Task: estimate the r2SCAN+rVV10 result for polar orthorhombic (Pca21) ZrO2 with Sr on 3.12% of the cation sites and compensating vacancies on 1.56% of the O sites ((111) film at -3% biaxial strain, one quasi-random Zr31SrO63 cell, uniform polarization reversal through the tetragonal structure) (remark: not checked against measurements; the tetragonal structure is distorted; the reversed state isn't stable).
Answer: barrier to reach the tetragonal phase 32.2 meV per formula unit

Q: What does r2SCAN+rVV10 give for Pca21-phase HfO2 doped with 12.5% Gd and 6.25% Ce (cation-site basis) and containing 3.12% compensating O vacancies (O-site basis) (fully relaxed, one Hf26Gd4Ce2O62 SQS, uniform switching through the tetragonal P4_2/nmc structure) (remark: not checked against measurements; the polar phase is strongly distorted; the tetragonal structure is distorted; the reversed state isn't stable)?
A: The barrier to reach the tetragonal phase is 14.7 meV per formula unit.

Task: estimate the r2SCAN+rVV10 result for Pca21-phase ZrO2 doped with 6.25% Ga and 6.25% Sc (cation-site basis) and containing 3.12% compensating O vacancies (O-site basis) (fully relaxed, one Zr28Ga2Sc2O62 SQS, uniform switching through the tetragonal P4_2/nmc structure) (remark: not checked against measurements; the polar phase is strongly distorted; the tetragonal structure is distorted; the reversed state isn't stable).
Answer: barrier to reach the tetragonal phase 2.6 meV per formula unit

Task: estimate the r2SCAN+rVV10 result for polar orthorhombic (Pca21) ZrO2 with Cd on 9.38% of the cation sites and compensating vacancies on 4.69% of the O sites (fully relaxed, one Zr29Cd3O61 SQS, uniform switching through the tetragonal P4_2/nmc structure) (remark: not checked against measurements; the polar phase is strongly distorted; the tetragonal structure is distorted; the reversed state isn't stable).
Answer: barrier to reach the tetragonal phase 3.5 meV per formula unit

Task: estimate the r2SCAN+rVV10 result for polar orthorhombic (Pca21) Hf0.5Zr0.5O2 with Al on 6.25% of the cation sites and compensating vacancies on 1.56% of the O sites (ε = -2% (biaxial), (111) film, Hf15Zr15Al2O63 SQS supercell, uniform P reversal along the tetragonal-mediated path) (remark: not checked against measurements; the polar phase is strongly distorted; the tetragonal structure is distorted; the reversed state isn't stable).
Answer: barrier to reach the tetragonal phase 0.3 meV per formula unit

Q: What does HSE06 on r2SCAN+rVV10 geometries give for polar orthorhombic (Pca21) ZrO2 with Ba on 3.12% of the cation sites and compensating vacancies on 1.56% of the O sites (ε = -1% (biaxial), (111) film, Zr31BaO63 SQS supercell, uniform P reversal along the tetragonal-mediated path) (remark: not checked against measurements; the tetragonal structure is distorted; the reversed state isn't stable)?
A: The barrier to reach the tetragonal phase is 34.8 meV per formula unit.

Task: estimate the HSE06 on r2SCAN+rVV10 geometries result for Pca21-phase Hf0.5Zr0.5O2 doped with 6.25% Gd and 6.25% Ga (cation-site basis) and containing 3.12% compensating O vacancies (O-site basis) (fully relaxed, one Hf14Zr14Gd2Ga2O62 SQS, uniform switching through the tetragonal P4_2/nmc structure) (remark: not checked against measurements; the reversed state isn't stable).
Answer: barrier to reach the tetragonal phase 9.7 meV per formula unit

Q: What does r2SCAN+rVV10 give for Pca21-phase Hf0.5Zr0.5O2 doped with 12.5% La and 6.25% Ti (cation-site basis) and containing 3.12% compensating O vacancies (O-site basis) (fully relaxed, one Hf13Zr13La4Ti2O62 SQS, uniform switching through the tetragonal P4_2/nmc structure) (remark: not checked against measurements; the tetragonal structure is distorted; the reversed state isn't stable)?
A: The barrier to reach the tetragonal phase is 30.8 meV per formula unit.

Q: What does r2SCAN+rVV10 give for polar orthorhombic (Pca21) ZrO2 with Sb on 18.8% of the cation sites and compensating vacancies on 4.69% of the O sites (stress-free, one quasi-random Zr26Sb6O61 cell, uniform polarization reversal through the tetragonal structure) (remark: not checked against measurements; the tetragonal structure is distorted; the reversed state isn't stable)?
A: The barrier to reach the tetragonal phase is 36.2 meV per formula unit.

Q: What does HSE06 on r2SCAN+rVV10 geometries give for polar orthorhombic (Pca21) Hf0.5Zr0.5O2 with Sc on 18.8% of the cation sites and compensating vacancies on 4.69% of the O sites (fully relaxed, one Hf13Zr13Sc6O61 SQS, uniform switching through the tetragonal P4_2/nmc structure) (remark: not checked against measurements; the polar phase is strongly distorted; a more distorted form of the stress-free polar phase is lower; the tetragonal structure is distorted; the reversed state isn't stable)?
A: The barrier to reach the tetragonal phase is 12.1 meV per formula unit.

Task: estimate the r2SCAN+rVV10 result for polar orthorhombic (Pca21) Hf0.5Zr0.5O2 with Zn on 9.38% of the cation sites and compensating vacancies on 4.69% of the O sites (fully relaxed, one Zr15Hf14Zn3O61 SQS, uniform switching through the tetragonal P4_2/nmc structure) (remark: not checked against measurements; the reversed state isn't stable).
Answer: barrier to reach the tetragonal phase 11.2 meV per formula unit

Q: What does r2SCAN+rVV10 give for polar orthorhombic (Pca21) HfO2 with Sc on 18.8% of the cation sites and compensating vacancies on 4.69% of the O sites (fully relaxed, one Hf26Sc6O61 SQS, uniform switching through the tetragonal P4_2/nmc structure) (remark: not checked against measurements; the polar phase is strongly distorted; a more distorted form of the stress-free polar phase is lower; the tetragonal structure is distorted; the reversed state isn't stable)?
A: The barrier to reach the tetragonal phase is 15.0 meV per formula unit.